Simulation summary

| Formula | Space group | Case | Functional | Remark | Result |
|---|---|---|---|---|---|
| the Al vacancy on Ca-terminated C15 Al2Ca(311) | - | ideal cut, lowest-energy termination | PBEsol + transition-state theory with r2SCAN vibrations | the same calculation in r2SCAN missed its lab check on pure metals' adatoms; a lower path may exist; this ideal face wouldn't be stable in equilibrium | log10 of the surface-defect hopping diffusivity in cm²/s at 300 °C, transverse to [0-11] -15.0; lg(δD) for surface mass transport, δD in cm³/s, T = 100 °C, across [0-11], stoichiometric crystal -33.6; lg(δD) for surface mass transport, δD in cm³/s, T = 300 °C, across [0-11], stoichiometric crystal -24.8; lg(δD) for surface mass transport, δD in cm³/s, T = 400 °C, across [0-11], stoichiometric crystal -22.4 |
| V_Al on the Al–Sc-terminated L1_2 Al3Sc(111) surface | - | unreconstructed surface | RPBE + transition-state theory with r2SCAN vibrations | the same calculation in r2SCAN missed its lab check on pure metals' adatoms | log10 D_defect (cm²/s) at 300 °C -11.3; base-10 logarithm of the surface mass-transport coefficient δD in cm³ s⁻¹ at 100 °C, stoichiometric material -37.3; base-10 logarithm of the surface mass-transport coefficient δD in cm³ s⁻¹ at 300 °C, stoichiometric material -27.4; base-10 logarithm of the surface mass-transport coefficient δD in cm³ s⁻¹ at 400 °C, stoichiometric material -24.7 |
| single osmium atom adsorbed on the aluminum-terminated (111) face of OsAl in the CsCl structure | - | ideal surface with the energetically preferred termination | r2SCAN + transition-state theory with r2SCAN vibrations | this method missed its lab check on pure metals' adatoms; uses lower magnetic states in which it wasn't relaxed; this ideal face wouldn't be stable in equilibrium | log10 D_defect (cm²/s) at 300 °C -16.4 |
| Al3Zr | I4/mmm | Al(i), D0_23 structure | RPBE + transition-state theory with r2SCAN vibrations | the same calculation in r2SCAN missed its lab check on diffusion in compounds; a lower path may exist | log₁₀ of the defect's own diffusivity parallel to c (cm²/s, not multiplied by defect concentration) at 300 °C -11.7 |